DFT results

Within r2SCAN+rVV10, Rb2AgGaAs2 (space group Ibam) is found to have an E$_f$ of -0.47 eV per atom.